one Ir atom on free-standing pristine monolayer 1H-WSe2 was studied in HSE06+rVV10 on r²SCAN+rVV10 geometries (remark: not checked against measurements), where its penetration barrier through the sheet from the most stable site equals 1.41 eV.
The reaction O-H* + CoCp(CO)2 → O-Co(CO)2* + CpH (CoCp(CO)2 = dicarbonyl(cyclopentadienyl)cobalt) on Cu2O(100) with 5.6 bridging OH per nm² (a model of copper's native oxide) (1.43 nm² cell) was studied in r²SCAN+rVV10 (remark: not checked against measurements; a structure isn't fully relaxed), where its overall reaction energy, separated reactants to separated products equals 1.09 eV and its E_des of the gaseous product equals 0.86 eV.
The reaction Si-C + H2 → Si-H + H-C of one molecule with one Si-C bond in a-SiBCN containing 8 at.% H (Si28B24N54C8H10 cell) (one bond chosen as representative, 1.9 Å long, coordination 3 N + 1 C at the attacked Si and 2 B + 2 Si at the leaving C, angles to the bond at that C 99°, 107°, 119°) was studied in transition-state theory on r²SCAN+rVV10 (remark: not checked against measurements; the glass is a bond-switching model; other bonds change too; no tunnelling or back reaction), where its common logarithm of the preexponential factor A in s⁻¹ (T = 25 °C, zero-point contribution included) equals 9.6, its common logarithm of the preexponential factor A in s⁻¹ (T = 400 °C, zero-point contribution included) equals 10.0 and its common logarithm of the preexponential factor A in s⁻¹ (T = 900 °C, zero-point contribution included) equals 9.9.
Tricarbonyl(cycloheptatriene)molybdenum adsorbed on a full inhibitor layer of acetic acid (bound by AcOH + OH* → C2H3O2* + H2O; 3.4 per nm²) on amorphous SiO2 with 4.1 OH per nm² (1.45 nm² cell) was studied in rev-vdW-DF2//r²SCAN+rVV10 (remark: not checked against measurements; one patch of a glass that a learned potential made; the slab has a lower form), where its non-dissociative adsorption energy (negative if bound) equals -0.64 eV.
HfCl4 adsorbed on Mo(110), with half a layer of O in threefold hollows (2×1) (coverage 0.89 per nm², intact) was studied in r²SCAN+rVV10 (remark: at best metastable, as a reacted form is lower in r2SCAN+rVV10), where its shortest bond from adsorbate Cl to surface Mo equals 2.60 Å, its shortest bond from adsorbate Hf to surface O equals 2.16 Å and its largest change in d(Hf–Cl) from the free to the adsorbed molecule equals 0.270 Å.
TiSi2 (titanium disilicide) [Fddd] (C54 structure, b < a < c, uniaxial strain perpendicular to (001), in-plane lattice parameters fixed) was studied in r2SCAN meta-GGA (remark: past the first instability in r2SCAN), where its smallest Christoffel matrix eigenvalue ρv² over all directions at 12% tensile strain equals -531.1 GPa and its smallest Christoffel matrix eigenvalue ρv² over all directions at 18% tensile strain equals -5.1 GPa.
the reactant complex of the gas-phase reaction Hf(CH3O)(MeCp)2(CH3) + C6H5OH → Hf(OC6H5)(CH3O)(MeCp)2 + CH4 (singlet; second reactant: a molecular model of a phenolic hydroxyl; surface modeled: an oxidised carbon mask, or a resist) was studied in r²SCAN-D4//ωB97X-D3(BJ) (remark: not checked against measurements), where its H(298 K) − ΣH(free reactants, 298 K) equals -39.1 kJ mol⁻¹.
CH3C(C)CO(ads) on Ru(0001) was studied in rev-vdW-DF2 (remark: this method missed its lab check), where its formation energy (gas-phase references: CH4, H2O, H2) equals 3.42 eV.
Within r²SCAN molecular dynamics, one impact of a neutral 25 eV H atom on fluorinated monoclinic HfO2(-111), with 18.3 F per nm² (incident along the normal, aimed at a point 0.1 Å from the highest Hf atom, on a line that passes 0.54 Å from F 1.8 Å above the top and 0.10 Å from Hf at the top, slab at 0 K, depths below the host's highest atom, negative above it) (remark: one trajectory, not a mean) is found to have a depth of the impinging particle after 5.9 fs of simulation time of -1.08 Å, a depth of the impinging particle after 6.9 fs of simulation time of -0.74 Å, a depth of the impinging particle after 7.9 fs of simulation time of -0.49 Å, a depth of the impinging particle after 9 fs of simulation time of -0.81 Å, a depth of the impinging particle after 11.9 fs of simulation time of -2.01 Å and a depth of the impinging particle after 13.9 fs of simulation time of -2.82 Å.
Within ωB97M-V//PBE0-D3(BJ), the gas-phase reaction PbMe4 → PbMe3 + Me is found to have a reaction enthalpy for bond cleavage at 298 K of 240.5 kJ mol⁻¹, a reaction free energy at 298 K and 1 bar of 191 kJ mol⁻¹, a reaction free energy at 500 K and 1 bar of 156 kJ mol⁻¹ and a reaction free energy at 700 K and 1 bar of 121 kJ mol⁻¹.
Within r²SCAN + a Boltzmann size-effect model, V2GaC MAX phase ((10-10)-oriented single crystal, current direction [-12-10], completely diffuse boundary scattering at the surfaces) (remark: not checked against measurements; its bulk resistivity comes from a calculation that missed its lab check) is found to have a ρ(295 K) of a square wire, w = h = 5 nm of 33.7 μΩ cm, a ρ(295 K) of a square wire, w = h = 10 nm of 25.3 μΩ cm and a ρ(295 K) of a square wire, w = h = 20 nm of 21.1 μΩ cm.
An In atom (bonded to 5 O at 2.08 to 2.18 Å) in amorphous InGaZnO4 (cooled at 270 K/ps) (defect-free, quenched sample 4) was studied in r2SCAN meta-GGA (remark: such values missed their lab check, which had only other elements; a learned potential made the glass), where its ¹¹⁵In C_Q equals 225 MHz and its asymmetry parameter η of the electric field gradient tensor equals 0.78.